| Crystal | Space group | System | Theory | Remark | Electron affinity [eV] | measured |
|---|---|---|---|---|---|---|
| SiSSe | No. 156 | ultrathin sheet, 5 layers | r²SCAN+rVV10 | doubtful | 6.2 | - |
| HfO2 | P21212 | (010) surface, 5.1 Å film | HSEsol | - | 1.6 | HfO2 (phase not stated): electron affinity 2.7 eV |
| beta-Ge3N4 | P63/m | (0001) surface, 7.7 Å film | DFT-PBE | - | 5.1 | - |
| (010)-oriented ordered TaAs$_{0.5}$P$_{0.5}$ surface | No. 44 | 3.4 Å film | DFT-r2SCAN | - | 4.8 | - |